Calculated properties

At the r²SCAN+rVV10 level, Cd4TaNbN6 in C2 shows an electron band mass of 0.47 m_0.
According to PBEsol, ordered Mg$_{0.25}$Cd$_{0.25}$Hg$_{0.5}$Te in P-42m (remark: doubtful: the gap is so narrow that the bands may be inverted) has an electron band mass of 0.03 m_0.
According to PBEsol, Mg2ZnCd2O5 in Imm2 has an electron band mass of 0.18 m_0.
According to HLE17, CdY$_{2}$O$_{4}$ in Cmcm has an electron band mass of 0.50 m_0.